Computed values

At the HSE06 on r²SCAN geometries level, an O atom (bonded to 1 Ga and 3 Zn; to 1 Ga and 2 Zn without the defect; 3.22 Å from the defect) at an O vacancy (charge 0; the missing O was bonded to 1 In, 2 Ga and 1 Zn; nearest metals Zn at 1.7 Å, Ga at 1.8 Å, Ga at 1.9 Å, In at 2.5 Å and Zn at 3.7 Å) in amorphous InGaZnO4 of low density (5.24 g/cm³) (remark: such values missed their lab check; a learned potential made the glass; the sign means little, as η is near 1) shows a C_Q(¹⁷O) of 1.61 MHz.

At the transition-state theory on RPBE with PBEsol's prefactor level, a single Ru adatom on Ru(0001) with Bi in a quarter of its top layer (remark: not checked against measurements; the clean slab's structure differs between functionals; the added element's arrangement is assumed; the prefactor is assumed, and may be tenfold off) shows an adatom-surface atom exchange rate per path at 25 °C of 18 s⁻¹, an adatom-surface atom exchange rate per path at 100 °C of 3300 s⁻¹, an adatom-surface atom exchange rate per path at 250 °C of 1.3e+06 s⁻¹ and an adatom-surface atom exchange rate per path at 400 °C of 3.4e+07 s⁻¹.

At the HISS + one-dimensional multiphonon theory with HSE06 coupling level, a B_Si-V_O pair in α-quartz SiO2 (net magnetization 1 μB (q = 0), 0 μB (q = -1)) (remark: the pair isn't bound at some charges; one vibration describes it poorly; near or past the s-wave limit, so it only shows fast capture; depends on where the coupling is taken; such values missed their lab check badly, and real capture can be far faster) shows an electron capture cross section by direct multiphonon emission at room temperature for the defect in charge state 0 of 2.9e-15 cm².

At the r2SCAN level, magnesium interstitial in amorphous W2N (initially placed in the largest voids and relaxed, averaged over sites) (remark: a learned potential made the glass) shows a Bader charge of Mg at the saddle point of the lowest-barrier hop of 1.66 e, a Mg Bader volume in the transition state for the lowest-barrier migration hop of 4.9 Å^3, a magnetic moment of Mg at the easiest hop's saddle of 0.0 Bohr magnetons and a distance between Mg and the closest neighboring atom at the saddle point of the lowest-barrier jump of 1.98 Å.

According to HSE06, Na_i diffusion in monoclinic HfO2 (P21/c, No. 14) (path: the lowest for long-range travel within one plane, charge +1) (remark: a rival form or path lies close; not checked against measurements) has a ΔV_m (> 0 if the migration barrier rises under compression) of 1.8 Å^3, a ∂E_m/∂ε_biax in the (001) plane, tensile strain positive of -174 meV/% and a strain sensitivity of the diffusion (migration) barrier, ∂E_m/∂ε, uniaxial stress along [100], tension positive of 8 meV/%.

At the r2SCAN level, O diffusion along the Σ11 (113)[1-10] symmetric tilt grain boundary in fcc Rh (remark: this method missed its lab check) shows a [1-10] diffusion activation energy, migration plus any defect formation of 0.75 eV, a [33-2] diffusion activation energy, migration plus any defect formation of 1.48 eV, an activation energy difference relative to bulk diffusion, along the easiest direction of -0.77 eV and a segregation-corrected activation energy difference, Q_gb + E_seg − Q_bulk (easiest direction) of -1.41 eV.

At the r²SCAN molecular dynamics level, the recoil ejection of SiCl3 from the surface of H-passivated Si(111) (initially one H per top-layer Si) with HCl added at a coverage of 5.2 nm⁻² (SiCl3 group with 1 Si–Si back-bond and its Si at 1.72 Å below the outermost atom, launched as a whole with 6.102 eV along the outward normal, 1.15 nm² surface cell, T = 0 K, single trajectory) shows an attractive force drawing SiCl3 back to the surface after 185.59 fs of -0.03 eV/Å.

According to rev-vdW-DF2, the reaction MoOCl4* + SiH3* → MoOCl3* + SiH3Cl* on Mo(321) (remark: this method missed its lab check; only an estimate, as no saddle converged; further bonds break past the saddle) has an energy barrier measured from the isolated adsorbed reactants of 0.66 eV.